Computed values

With DFT (LDA), we obtain for the (11-20) surface of CoNiCu2Al6 (P3m1) (4.0 Å film) (remark: doubtful: it includes the strain energy of another functional's geometry) a surface energy of 1.8 J/m².
Calculations on MoSi2-type Pd2Hf (110) (thickness t = 4.8 Å) with DFT-PBE yield a surface energy of 1.5 J/m².
Calculations on antiferrodistortive strontium titanate (100) (thickness t = 5.5 Å) with DFT-PBE (remark: doubtful: it includes the strain energy of another functional's geometry) yield a surface energy of 0.9 J/m².
With rigid-ion Morse (force field), we obtain for the (100) surface of θ-Al2O3 (C2/m) (11.5 Å film) a surface energy of 1.7 J/m². When Al2O3 (phase not stated) is measured, the mean surface energy is 0.905 J/m² (polycrystal).